First-principles data

According to DFT-LDA, cation-codoped polar orthorhombic Hf<sub>0.5</sub>Zr<sub>0.5</sub>O<sub>2</sub> containing Al (6.25% of cation sites) and Ta (6.25% of cation sites) (single-domain (001) epitaxial film at -2% in-plane biaxial strain, single Hf<sub>14</sub>Zr<sub>14</sub>Al<sub>2</sub>Ta<sub>2</sub>O<sub>64</sub> SQS, 1 ∥ long axis, 3 ∥ polarization defined relative to the fluorite phase) (remark: not checked against measurements) has an elastic modulus C11 of 457 GPa, an elastic modulus C22 of 404 GPa, an elastic modulus C33 of 412 GPa, an elastic modulus C23 of 157 GPa, an elastic modulus C13 of 144 GPa and an elastic modulus C12 of 204 GPa. At the DFT (PBEsol) level, polar o-ZrO<sub>2</sub> with 6.25% of the cations replaced by Ge (single-domain (111) epitaxial film at -2% in-plane biaxial strain, single Zr<sub>30</sub>Ge<sub>2</sub>O<sub>64</sub> SQS, 1 ∥ long axis, 3 ∥ polarization defined relative to the fluorite phase) (remark: not checked against measurements) shows an elastic modulus C11 of 342 GPa, an elastic modulus C22 of 361 GPa, an elastic modulus C33 of 364 GPa, an elastic modulus C23 of 126 GPa, an elastic modulus C13 of 115 GPa and an elastic modulus C12 of 138 GPa. At the DFT (r2SCAN) level, cation-codoped polar orthorhombic Hf<sub>0.5</sub>Zr<sub>0.5</sub>O<sub>2</sub> containing Ga (3.12% of cation sites) and Ta (3.12% of cation sites) (no applied stress, random alloy modelled by one Hf<sub>15</sub>Zr<sub>15</sub>GaTaO<sub>64</sub> SQS, single-domain, axis convention: 1 the longest axis, 3 parallel to P on the fluorite-referenced branch) (remark: not checked against measurements) shows an elastic modulus C11 of 337 GPa, an elastic modulus C22 of 392 GPa, an elastic modulus C33 of 392 GPa, an elastic modulus C23 of 127 GPa, an elastic modulus C13 of 96 GPa and an elastic modulus C12 of 126 GPa. According to r2SCAN+rVV10, polar orthorhombic ZrO<sub>2</sub> (space group 29) with cation-site Co at 9.38% and compensating O vacancies on 4.69% of the O sublattice (no applied stress, random alloy modelled by one Zr<sub>29</sub>Co<sub>3</sub>O<sub>61</sub> SQS, single-domain, axis convention: 1 the longest axis, 3 parallel to P on the fluorite-referenced branch) (remark: not checked against measurements) has an elastic modulus C11 of 322 GPa, an elastic modulus C22 of 350 GPa, an elastic modulus C33 of 354 GPa, an elastic modulus C23 of 136 GPa, an elastic modulus C13 of 118 GPa and an elastic modulus C12 of 142 GPa. At the r2SCAN+rVV10 level, neodymium-doped wurtzite AlN (8.33% of cation sites) (stress-free, Al<sub>44</sub>Nd<sub>4</sub>N<sub>48</sub> SQS supercell, one configuration, monodomain) (remark: not checked against measurements) shows an elastic modulus C11 of 346 GPa, an elastic modulus C12 of 138 GPa, an elastic modulus C13 of 111 GPa, an elastic modulus C33 of 339 GPa and an elastic modulus C44 of 102 GPa. According to DFT-LDA, Pca2_1 ZrO<sub>2</sub> with 12.5 cat.% Y clustered on adjacent cation sites and compensating V_O on 3.12% of O sites (zero stress, Zr<sub>28</sub>Y<sub>4</sub>O<sub>62</sub> supercell, single domain, axis 1 ∥ long axis, axis 3 ∥ P (fluorite reference)) (remark: not checked against measurements; the polar phase is strongly distorted) has an elastic modulus C11 of 356 GPa, an elastic modulus C22 of 407 GPa, an elastic modulus C33 of 403 GPa, an elastic modulus C23 of 147 GPa, an elastic modulus C13 of 126 GPa and an elastic modulus C12 of 149 GPa. At the DFT-LDA level, wurtzite AlN co-doped with Mg (8.33% of cation sites) and Hf (8.33% of cation sites) ((0001)-oriented film at -2% biaxial strain, single Al<sub>40</sub>Mg<sub>4</sub>Hf<sub>4</sub>N<sub>48</sub> special quasirandom structure, monodomain) (remark: not checked against measurements) shows an elastic modulus C11 of 376 GPa, an elastic modulus C12 of 169 GPa, an elastic modulus C13 of 126 GPa, an elastic modulus C33 of 348 GPa and an elastic modulus C44 of 92 GPa. According to DFT (PBEsol), wurtzite AlN co-doped with Mg (16.7% of cation sites) and Hf (16.7% of cation sites) (stress-free, Al<sub>32</sub>Mg<sub>8</sub>Hf<sub>8</sub>N<sub>48</sub> SQS supercell, one configuration, monodomain) (remark: not checked against measurements) has an elastic modulus C11 of 292 GPa, an elastic modulus C12 of 136 GPa, an elastic modulus C13 of 120 GPa, an elastic modulus C33 of 209 GPa and an elastic modulus C44 of 92 GPa. According to DFT (r2SCAN), wurtzite AlN co-doped with B (16.7% of cation sites) and Y (16.7% of cation sites) (stress-free, Al<sub>32</sub>B<sub>8</sub>Y<sub>8</sub>N<sub>48</sub> SQS supercell, one configuration, monodomain) (remark: not checked against measurements) has an elastic modulus C11 of 253 GPa, an elastic modulus C12 of 109 GPa, an elastic modulus C13 of 110 GPa, an elastic modulus C33 of 282 GPa and an elastic modulus C44 of 97 GPa. At the DFT (r2SCAN) level, scandium-doped wurtzite AlN (25% of cation sites) ((0001)-oriented film at -3% biaxial strain, single Al<sub>36</sub>Sc<sub>12</sub>N<sub>48</sub> special quasirandom structure, monodomain) (remark: not checked against measurements) shows an elastic modulus C11 of 367 GPa, an elastic modulus C12 of 174 GPa, an elastic modulus C13 of 134 GPa, an elastic modulus C33 of 331 GPa and an elastic modulus C44 of 86 GPa. At the DFT (r2SCAN) level, Gd–Ga co-doped polar o-phase ZrO<sub>2</sub> (Pca2_1) with Gd on 3.12% and Ga on 3.12% of cation sites, compensated by vacancies on 1.56% of O sites (no applied stress, random alloy modelled by one Zr<sub>30</sub>GdGaO<sub>63</sub> SQS, single-domain, axis convention: 1 the longest axis, 3 parallel to P on the fluorite-referenced branch) (remark: not checked against measurements) shows an elastic modulus C11 of 319 GPa, an elastic modulus C22 of 382 GPa, an elastic modulus C33 of 380 GPa, an elastic modulus C23 of 129 GPa, an elastic modulus C13 of 100 GPa and an elastic modulus C12 of 132 GPa. According to DFT (PBEsol), wurtzite ZnO co-doped with Li (8.33% of cation sites) and Sc (8.33% of cation sites) (stress-free, Zn<sub>40</sub>Li<sub>4</sub>Sc<sub>4</sub>O<sub>48</sub> SQS supercell, one configuration, monodomain) (remark: not checked against measurements) has an elastic modulus C11 of 183 GPa, an elastic modulus C12 of 111 GPa, an elastic modulus C13 of 93 GPa, an elastic modulus C33 of 155 GPa and an elastic modulus C44 of 35 GPa. At the DFT-LDA level, wurtzite AlN with Sr on 4.17% of the cation sites and Si on 4.17% of the cation sites (stress-free, one quasi-random Al44Sr2Si2N48 cell, single domain) (remark: not checked against measurements) shows an elastic modulus C11 of 362 GPa, an elastic modulus C12 of 139 GPa, an elastic modulus C13 of 113 GPa, an elastic modulus C33 of 350 GPa and an elastic modulus C44 of 105 GPa. At the r2SCAN+rVV10 level, polar orthorhombic (Pca21) HfO2 with Sm on 18.8% of the cation sites and compensating vacancies on 4.69% of the O sites (stress-free, one quasi-random Hf26Sm6O61 cell, single domain, axis 1 the long one and 3 along the polarization as counted from fluorite) (remark: not checked against measurements; the polar phase is strongly distorted) shows an elastic modulus C11 of 348 GPa, an elastic modulus C22 of 385 GPa, an elastic modulus C33 of 377 GPa, an elastic modulus C23 of 135 GPa, an elastic modulus C13 of 119 GPa and an elastic modulus C12 of 132 GPa. At the r2SCAN+rVV10 level, wurtzite AlN co-doped with Li (16.7% of cation sites) and P (16.7% of cation sites) (stress-free, Al<sub>32</sub>Li<sub>8</sub>P<sub>8</sub>N<sub>48</sub> SQS supercell, one configuration, monodomain) (remark: not checked against measurements) shows an elastic modulus C11 of 303 GPa, an elastic modulus C12 of 98 GPa, an elastic modulus C13 of 89 GPa, an elastic modulus C33 of 260 GPa and an elastic modulus C44 of 96 GPa. According to DFT (PBEsol), wurtzite GaN co-doped with Zn (8.33% of cation sites) and Ti (8.33% of cation sites) ((0001)-oriented film at -2% biaxial strain, single Ga<sub>40</sub>Zn<sub>4</sub>Ti<sub>4</sub>N<sub>48</sub> special quasirandom structure, monodomain) (remark: not checked against measurements) has an elastic modulus C11 of 347 GPa, an elastic modulus C12 of 158 GPa, an elastic modulus C13 of 111 GPa, an elastic modulus C33 of 380 GPa and an elastic modulus C44 of 77 GPa. At the DFT-LDA level, wurtzite GaN with Lu on 8.33% of the cation sites (stress-free, one quasi-random Ga44Lu4N48 cell, single domain) (remark: not checked against measurements) shows an elastic modulus C11 of 332 GPa, an elastic modulus C12 of 139 GPa, an elastic modulus C13 of 112 GPa, an elastic modulus C33 of 346 GPa and an elastic modulus C44 of 87 GPa. According to r2SCAN+rVV10, wurtzite GaN with a Sc cation site fraction of 25% and every dopant column along c fully occupied (Ga<sub>36</sub>Sc<sub>12</sub>N<sub>48</sub> supercell, zero stress, monodomain) (remark: not checked against measurements) has an elastic modulus C11 of 303 GPa, an elastic modulus C12 of 143 GPa, an elastic modulus C13 of 118 GPa, an elastic modulus C33 of 286 GPa and an elastic modulus C44 of 81 GPa. According to DFT (PBEsol), indium-doped wurtzite Ga<sub>0.75</sub>Sc<sub>0.25</sub>N (2.08% of cation sites) (stress-free, Ga<sub>35</sub>Sc<sub>12</sub>InN<sub>48</sub> SQS supercell, one configuration, monodomain) (remark: not checked against measurements) has an elastic modulus C11 of 283 GPa, an elastic modulus C12 of 134 GPa, an elastic modulus C13 of 115 GPa, an elastic modulus C33 of 254 GPa and an elastic modulus C44 of 74 GPa. At the DFT (r2SCAN) level, wurtzite Al<sub>0.75</sub>Sc<sub>0.25</sub>N co-doped with Ca (2.08% of cation sites) and Zr (2.08% of cation sites) (stress-free, Al<sub>34</sub>Sc<sub>12</sub>ZrCaN<sub>48</sub> SQS supercell, one configuration, monodomain) (remark: not checked against measurements) shows an elastic modulus C11 of 315 GPa, an elastic modulus C12 of 143 GPa, an elastic modulus C13 of 126 GPa, an elastic modulus C33 of 243 GPa and an elastic modulus C44 of 100 GPa. At the hybrid DFT (HSE06) level, La–Gd co-doped polar o-phase HfO<sub>2</sub> (Pca2_1) with La on 3.12% and Gd on 3.12% of cation sites, compensated by vacancies on 1.56% of O sites (no applied stress, random alloy modelled by one Hf<sub>30</sub>LaGdO<sub>63</sub> SQS, single-domain, axis convention: 1 the longest axis, 3 parallel to P on the fluorite-referenced branch) (remark: not checked against measurements) shows an elastic modulus C11 of 356 GPa, an elastic modulus C22 of 388 GPa, an elastic modulus C33 of 388 GPa, an elastic modulus C23 of 123 GPa, an elastic modulus C13 of 103 GPa and an elastic modulus C12 of 135 GPa. At the r2SCAN+rVV10 level, w-Zn<sub>0.67</sub>Mg<sub>0.33</sub>O with Li at 8.33% of the metal sites and charge-balancing vacancies at 4.17% of the O sites (stress-free, Zn<sub>28</sub>Mg<sub>16</sub>Li<sub>4</sub>O<sub>46</sub> SQS supercell, one configuration, monodomain) (remark: not checked against measurements) shows an elastic modulus C11 of 177 GPa, an elastic modulus C12 of 104 GPa, an elastic modulus C13 of 92 GPa, an elastic modulus C33 of 161 GPa and an elastic modulus C44 of 39 GPa. According to DFT (r2SCAN), zinc-doped wurtzite BeO (50% of cation sites) (stress-free, Be<sub>24</sub>Zn<sub>24</sub>O<sub>48</sub> SQS supercell, one configuration, monodomain) (remark: not checked against measurements) has an elastic modulus C11 of 274 GPa, an elastic modulus C12 of 127 GPa, an elastic modulus C13 of 113 GPa, an elastic modulus C33 of 296 GPa and an elastic modulus C44 of 70 GPa. At the r2SCAN+rVV10 level, wurtzite AlN co-doped with B (4.17% of cation sites) and La (4.17% of cation sites) (stress-free, Al<sub>44</sub>B<sub>2</sub>La<sub>2</sub>N<sub>48</sub> SQS supercell, one configuration, monodomain) (remark: not checked against measurements) shows an elastic modulus C11 of 369 GPa, an elastic modulus C12 of 140 GPa, an elastic modulus C13 of 111 GPa, an elastic modulus C33 of 366 GPa and an elastic modulus C44 of 108 GPa.